First-principles data

NbW₇ (P4/mmm, No. 123), P = 4 GPa by DFT-r2SCAN => volume 15.9 Å³/atom